* gas-phase dissociation TiH(vinyl)3 → Ti(vinyl)3 + H: CCSD(T)//ωB97X-D3(BJ) (remark: not checked against measurements; some of this molecule's thresholds have a large triples correction) bond cleavage energy at 0 K 2.60 eV
* surface-hydroxylated m-HfO2(-111) (2.3 OH_t and 2.3 OH_br per nm²), O atom (in C3H8AlO2; bonded to H and Al) of the adsorbed product of the step O-AlMe(OiPr)* + H2O → O-Al(OH)(OiPr)* + CH4 (earlier: AlMe2(OiPr) monomer binds at O-H and loses Me as CH4), coverage 0.76 per nm²: PBEsol ΔSCF on r2SCAN+rVV10 geometries (remark: its lab check passed, but had no case like this; the product may have lower forms) O 1s binding energy (referenced to the vacuum level of the adsorbate-free surface, calibrated to one measured line) 536.96 eV, ΔBE(O 1s) vs. the substrate peak 1.62 eV
* ZrSiO4 (I41/amd), interstitial Ti: hybrid DFT (HSE06) (remark: a lower state may be missing; less sure for a partly filled d or f shell; a charge may not be stable; the carriers may be the host's own; the host's gap may be too narrow; this method missed its lab check) ε(2-/-) − Ev 6.32 eV, Ec − ε(2-/-) 0.14 eV
* a-InGaO (In:Ga = 1:2), O atom (bonded to 2 In and 1 Ga; 2.52 Å from the defect) at an O vacancy with two H 3.5 and 4.1 Å away (charge 0; as two H on metals; the missing O was bonded to 1 In and 2 Ga; the metals nearest to the vacant site are Ga at 2.0 Å, In at 2.0 Å, Ga at 2.3 Å, In at 3.0 Å and In at 3.5 Å): DFT (r2SCAN) (remark: such values missed their lab check; a learned potential made the glass) ¹⁷O NMR quadrupolar coupling parameter C_Q 4.96 MHz, quadrupolar asymmetry parameter ηQ 0.32
* bilayer of GaSe-type GaInS2 (S-In-Ga-S from the bottom) on SnSe2 in AbC AbbA stacking, sites lettered from the bottom, anions in capitals, strained to a common lattice: HSE06 on r2SCAN+rVV10 geometries (remark: not checked against measurements) valence band edge position EV relative to E_vac above the slab (at 0.22 of the path from Γ to M) -6.044 eV, share of the VBM partial charge density in layer 1 from the bottom 100 %, share of the VBM partial charge density in layer 2 from the bottom 0.00 %, M-valley conduction band edge Ec relative to the vacuum level on the upper side -4.642 eV, projected weight of the lowest-energy conduction band state on layer 1 from the bottom 97 %, projected weight of the lowest-energy conduction band state on layer 2 from the bottom 3 %
* ZrO2(-111) (monoclinic, clean surface), surface Zr atom (bonded to 6 O, and to Cl of the adsorbate; 1.3 Å below the adsorbate-free surface's top heavy atom; one of 4 alike) beside the adsorbed product of the step TiCl3* → TiCl2* + Cl* (earlier: TiCl4 dissociates at its bond to Cl), coverage 0.75 per nm²: r2SCAN ΔSCF on r2SCAN+rVV10 geometries (remark: its lab check passed, but had no case like this; the product may have lower forms; less sure for a transition metal in a compound) ΔBE(Zr 3d5/2) vs. the substrate peak 0.19 eV, Zr 3d5/2 initial-state shift vs. the substrate line 0.19 eV, Zr 3d5/2 core-level shift from the substrate line (final-state part only) 0.00 eV
* RuSi (Pm-3m, No. 221), vacancy-mediated migration of In, on Ru's site, paired with a vacancy of Ru: RPBE on r2SCAN geometries (remark: not checked against measurements; activation energies built on it missed their lab check) 3D migration barrier 3.13 eV, energy of the highest solute–vacancy exchange transition state above the lowest-energy solute–vacancy pair 3.13 eV
* InGaZnO4 (P2/m, No. 10), Mg incorporated on the Zn sublattice next to N incorporated on the O sublattice, with its cations ordered, on the O site with 2 Ga + 2 Zn neighbours at a mean 1.99 Å, net spin 2 μB at charge +3 and 1 μB at charge +2, in a metastable form at charge +3: HISS (remark: one charge is never the lowest (negative U); the pair isn't bound at some charges; such values missed their lab check) vertical photoluminescence energy for electron capture at charge +3 0.97 eV, Franck-Condon photoionization energy for hole release from charge +3 3.07 eV
* bare p(2x2) Ge(100) slab with buckled Ge–Ge dimers, band of the symmetric C-H stretch of CH3 bonded to N (one mode per cell) at the reacting site after the step SiMe3(NMe2) → SiMe3* + NMe2*, 1.3 nm² cell: DFT (PBEsol) (remark: not checked against measurements; the product may have lower forms) absolute IR intensity A per cell (E-field perpendicular to the surface) 6.6 km/mol
* wet-etch step in which HF in water breaks the Si-O bond of the SiO2 cluster model SiF3-OSi(OH)3, 1 further explicit water, etchant at 1 mol/L, associative path: ωB97M-V/C-PCM//B3LYP-D4 (remark: this method missed its lab check; no saddle was found, so a constrained structure stands in for it) Gibbs energy ΔG of the Si–O bond-breaking transition state TS3 at 25 °C referenced to infinitely separated reactants 42.4 kJ mol⁻¹
* Fe at the Σ5 (210)[001] symmetric tilt grain boundary in bcc Mo, substituting for Mo 0.5 Å from the boundary plane, one solute atom per 0.89 nm²: DFT (r2SCAN) (remark: this method missed its lab check) solute binding energy relative to a substitutional site in bulk Mo, negative if bound -0.60 eV
* atomic I adsorbed on Si-terminated tetragonal MoSi2(112) precovered with 3.6 (Cp) per nm², 1.65 nm² cell: RPBE//rev-vdW-DF2 (remark: the same calculation in rev-vdW-DF2 missed its lab check on clean surfaces; the search may have missed a lower arrangement of the layer; the clean surface's cell may differ in width) change in adsorption energy relative to the clean surface (positive = weaker binding) 1.08 eV
* Hf0.5Zr0.5O2 (polar orthorhombic, No. 29) doped with La on 3.12% of cation sites and F on 1.56% of anion sites, stress-free, one quasi-random Zr16Hf15LaO63F cell, uniform polarization reversal with oxygen crossing the cation planes, through Pbcm: DFT-LDA (remark: the same calculation in r2SCAN+rVV10 missed its lab check; real films switch at far lower fields) intrinsic Ec from the steepest slope of the path (forward) 16.5 MV/cm, intrinsic coercive field from the maximum slope of the switching path, backward 16.6 MV/cm
* pristine copper (111) substrate, Cu atom (in C10H14CuO4; bonded to 2 O and C, and to 3 Cu of the surface) of the adsorbed product of the step Cu(acac)2 → Cu(acac)* + acac*, coverage 1.14 per nm²: PBEsol ΔSCF on r2SCAN+rVV10 geometries (remark: not checked against measurements; the product may have lower forms; less sure for a transition metal in a compound) core-level Cu 2p3/2 binding-energy shift (relative to Cu bonded to 2 O and 2 C in gaseous Cu(hfac)(vtms), after adding the adsorbate-free surface's work function) -2.89 eV
* Ti5Si3 (P63/mcm, No. 193), Be dissolved, rich limits set by the pure elements or spontaneous vacancies, ignoring other compounds: DFT (r2SCAN) (remark: not checked against measurements) equilibrium activation energy for diffusion by the interstitial mechanism, relative to its most stable site (Ti-rich limit) 2.45 eV, equilibrium activation energy for diffusion by the interstitial mechanism, relative to its most stable site (Si-rich limit) 1.69 eV
* layered hexagonal (held flat) AlN with Mg on 8.33% of the cation sites and Si on 8.33% of the cation sites, clamped to the wurtzite phase's (0001) plane at +1% biaxial strain, one quasi-random Al40Mg4Si4N48 cell: r2SCAN+rVV10 Bader charge of Al (average) 2.53 e, Bader charge of Mg (average) 1.70 e, Bader charge of Si (average) 3.18 e, Bader charge of N (average) -2.51 e